1. AsNbO$_{4}$ [Cmmm, orthorhombic], at the lattice parameters of SbNbO$_{4}$: LDA theoretical smallest direct gap 1.129 eV
2. ordered AlTe$_{0.5}$Se$_{0.5}$ [R3m, rhombohedral]: RPBE+D3 volume 28.6 Å³ per atom
3. AlGa2P3 [I-4m2], +3% biaxial strain in the (001) plane: SevenNet-l3i5 (machine-learned potential) energy relative to the unstrained cell 12.18 meV/atom, mean in-plane stress, positive in tension 3.083 GPa
4. SnInSc$_{6}$C$_{2}$ [Fm-3m, cubic], under uniaxial strain of +2% in the [110] direction: MACE-MPA-0 (machine-learned potential) volume 18.8 Å³ per atom